1. alpha-Ta2C [P-3m1], In substituting for Ta, 1 in 18: BEEF-vdW density of states within about 0.4 eV of the Fermi level 0.311 states/eV per atom
2. SrCaInN [Cmcm], lead atom occupying a calcium lattice site (Pb_Ca), 1 out of 8: HSE06 hybrid DFT density of states within about 0.4 eV of the Fermi level 0.242 states/eV per atom
3. CoNi2Cu3Al6 [Cmmm], neutral antisite aluminum on the copper sublattice (Al_Cu) (next to 8 Al, 3 Cu and 3 Ni), 24-atom host supercell: DFT-LDA density of states within about 0.4 eV of the Fermi level 0.287 states/eV per atom, net spin moment of the cell 0.000 μB, largest spin moment on one atom 0.001 μB
4. NbMo2ReS8 [Pmm2], selenium atom occupying a sulfur lattice site (Se_S) (next to 1 Mo and 2 Re), 1 out of 16: GFN1-xTB (tight binding) (remark: doubtful: it relaxed to a cell whose proportions differ from the given one's by over 8%) density of states within about 0.4 eV of the Fermi level 0.493 states/eV per atom
5. Ge6Si3C [I-4m2], boron atom occupying a carbon lattice site (B_C), 1 out of 5: HSE06 hybrid DFT density of states within about 0.4 eV of the Fermi level 0.092 states/eV per atom
6. L12 AuCu3: WC density of states within about 0.4 eV of the Fermi level 0.285 states/eV per atom
7. IrCo2Cu2Al5 [C2/m], silicon atom occupying an aluminum lattice site (Si_Al) (next to 3 Al, 3 Co, 3 Cu and 2 Ir), 1 out of 15: DFT-LDA density of states within about 0.4 eV of the Fermi level 0.440 states/eV per atom
8. PdGa4Al [I4/mcm], cadmium atom occupying an aluminum lattice site (Cd_Al), 25% Cd doping: DFT (PBEsol) (remark: doubtful) density of states within about 0.4 eV of the Fermi level 0.300 states/eV per atom
9. Ba2Sr7 [P-3m1], neutral Ba interstitial, 36-atom cell: HISS density of states within about 0.4 eV of the Fermi level 1.210 states/eV per atom
10. Ta2MoN3 [P-62m]: HSE06 hybrid DFT density of states within about 0.4 eV of the Fermi level 0.444 states/eV per atom
11. δ′-NbN [P63/mmc], Ti substituting for Nb, 1 in 18: HSE06 hybrid DFT density of states within about 0.4 eV of the Fermi level 0.186 states/eV per atom
12. AlAgAu₂Te₄ [I4̄2m], neutral Au-on-Te antisite, 32-atom cell: r²SCAN+D4+SOC density of states within about 0.4 eV of the Fermi level 0.505 states/eV per atom
13. NbMo6 [R-3]: r²SCAN+D3(BJ)-ATM density of states within about 0.4 eV of the Fermi level 0.526 states/eV per atom
14. Fe3PtPd3Ni5 [Pm], neutral Ni-on-Pd antisite (next to 4 Fe, 3 Ni, 3 Pd and 2 Pt), 24-atom cell: DFT-LDA density of states within about 0.4 eV of the Fermi level 0.994 states/eV per atom, spin polarisation near the Fermi level -59.88 %, net spin moment of the cell 27.63 μB, largest spin moment on one atom 3.005 μB
15. Ta3Sn [Pm-3n], Bi substituting for Ta, 1 in 24: r2SCAN meta-GGA density of states within about 0.4 eV of the Fermi level 0.704 states/eV per atom
16. HfWCr4 [F-43m], neutral tungsten vacancy (V_W), 24-atom host supercell: MS0 density of states within about 0.4 eV of the Fermi level 0.831 states/eV per atom